First-principles data

## Nb₂NdCsO₇ (P4/mmm)
r2SCAN results
electron effective mass m*: 0.53 m_0

## PuCa₃Na₂S₆ (C2/m)
r2SCAN results
electron effective mass m*: 8.50 m_0

## Na2B2S5 (Pnma)
r2SCAN results
electron effective mass m*: 2.00 m_0

## Ba₂MnH₆P₄O₁₆ (P2₁/c)
r2SCAN+U results
electron effective mass m*: 0.48 m_0

## VSc₂O₅ (Pna2₁)
r2SCAN+U results
electron effective mass m*: 3.30 m_0

## C₁₁H₁₀N₂O₃ (P2₁/m)
r2SCAN+rVV10 results
electron effective mass m*: 3.70 m_0

## MgMn2(BO3)2 (R3)
r2SCAN+U results
electron effective mass m*: 0.50 m_0

## K₂IrNH₃Cl₅ (Pnma)
r2SCAN results
electron effective mass m*: 1.00 m_0

## NiBi₂GeO₆ (R3)
r2SCAN+U results
electron effective mass m*: 0.90 m_0

## K2ZnCl2F2 (I4/mmm)
r2SCAN results
electron effective mass m*: 0.51 m_0

## TmPaN2Se (I4mm)
r2SCAN results
electron effective mass m*: 1.60 m_0

## Sr3Ce2HfP6 (C2/m)
r2SCAN+rVV10 results
electron effective mass m*: 2.10 m_0

## C12H12Cl4N2O4 (C2/c)
r2SCAN+rVV10 results
electron effective mass m*: 14.00 m_0

## V₂Cs₄S₇ (C2/m)
r2SCAN+rVV10 results
electron effective mass m*: 2.30 m_0

## PbCl2-type ThS₂ (Pnma)
r2SCAN results
electron effective mass m*: 0.80 m_0

## Ni₂SrS₄ (P2₁/m)
r2SCAN results
electron effective mass m*: 0.99 m_0

## Sn₃Y₂Pb₃S₁₂ (Pmc2₁)
r2SCAN results
electron effective mass m*: 0.40 m_0

## CoCsBr₄ (I4₁22)
r2SCAN+U+rVV10 results
electron effective mass m*: 27.00 m_0

## K₃HSe (Pm-3m)
r2SCAN+rVV10 results
electron effective mass m*: 0.50 m_0

## BiCa₂KCl₈ (P2/m)
r2SCAN+rVV10 results
electron effective mass m*: 1.10 m_0

## NbOCl₂ (C2/m)
r2SCAN+rVV10 results
electron effective mass m*: 0.94 m_0

## KTl2In3Cl6 (C2/m)
r2SCAN+rVV10 results
electron effective mass m*: 0.42 m_0

## CrCeNa₂F₈ (P-1)
r2SCAN+U results
electron effective mass m*: 4.00 m_0

## Tl₂GeI₂Cl₂ (I4/mmm)
r2SCAN+rVV10 results
electron effective mass m*: 0.31 m_0